First-principles data

MgKSbTe3 (P21/m) was studied in r²SCAN+rVV10, where its band centre from the valence band top (filled shells, Te 5s) equals -10.48 eV, its electrons per atom (filled shells, Te 5p) equals 4.8 and its band centre from the valence band top (filled shells, Te 5p) equals -1.89 eV. hafnium zirconate (P21/c) was studied in r2SCAN, where its bulk over shear modulus equals 2.12, its longitudinal sound speed equals 7.02 km/s, its transverse sound speed equals 3.78 km/s, its mean sound speed equals 4.22 km/s, its Debye temperature equals 538 K and its minimum lattice thermal conductivity equals 1.5 W/(m K). Within r2SCAN, ZnInPS (R3m) is found to have a field gradient Vzz (Zn) of -3.75 ×10²¹ V/m², a field gradient's asymmetry (Zn) of 0.00, a quadrupole coupling size (Zn) of 11.1 MHz, a highest NQR line (Zn) of 3.32 MHz, a field gradient Vzz (In) of 11.7 ×10²¹ V/m² and a field gradient's asymmetry (In) of 0.00. Within r2SCAN, Cu4Ba3Si2 (C2/m) is found to have an elastic constant (C46) of 2.7 GPa. In2ZnAu2 (Pmmn) was studied in r2SCAN, where its resistivity times mean free path along worst axis equals 17.0 ×10⁻¹⁶ Ω m². Rh9FeTa2 (P4/mmm) was studied in r2SCAN, where its nearest neighbours (Fe–Rh) equals 2.69 Å, its nearest neighbours (Rh–Rh) equals 2.69 Å and its nearest neighbours (Ta–Rh) equals 2.70 Å. Within HSE06, AcZn3Rb2F12 (R-3m) is found to have a theoretical gap of one spin of 7.65 eV. Within r2SCAN, Sn2AgNi (P-3m1) is found to have a mean Bader basin volume (Ni) of 14.3 Å³, a mean Bader basin volume (Ag) of 20.7 Å³ and a mean Bader basin volume (Sn) of 22.1 Å³. CrCo7 (Fm-3m) was studied in r2SCAN, where its energy of formation equals 0.13 eV per atom. Within r2SCAN, Au4Rh (I4/m) is found to have a colour CIELAB (L*) of 84, a colour CIELAB (a*) of 0.00, a colour CIELAB (b*) of 3 and a colour CIELAB (C*) of 3. Within r2SCAN, B3AsO6 (C2) is found to have an elastic constant (C44) of 22.7 GPa, an elastic constant (C55) of 72.2 GPa, an elastic constant (C66) of 89.7 GPa, an elastic constant (C15) of -37.1 GPa, an elastic constant (C25) of 10.3 GPa and an elastic constant (C35) of -38.7 GPa. WLaO4Cl (Pnma) was studied in r2SCAN, where its hole mass (along c) equals 1.9 m_e, its hole mass (along b) equals 1.9 m_e and its hole mass (along a) equals 6.1 m_e. Within r2SCAN, Zn3Ba (P63/mmc) is found to have a permittivity at 633 nm (ε1) of 8.7 and a permittivity at 633 nm (ε2) of 17. Within HSE06, RuCaRbCl6 (P312) is found to have a theoretical band gap of 2.22 eV. PtSr3LiO6 (R-3c) was studied in r2SCAN, where its mean Bader basin volume (Li) equals 3.5 Å³, its mean Bader basin volume (Sr) equals 16.1 Å³, its mean Bader basin volume (Pt) equals 11.3 Å³ and its mean Bader basin volume (O) equals 14.4 Å³. SnAs2Te4 (R-3m) was studied in r²SCAN+rVV10, where its elastic constant (C11) equals 90.9 GPa, its elastic constant (C12) equals 22.7 GPa, its elastic constant (C13) equals 23.6 GPa, its elastic constant (C33) equals 34.9 GPa, its elastic constant (C44) equals 29.9 GPa and its elastic constant (C14) equals 14.9 GPa.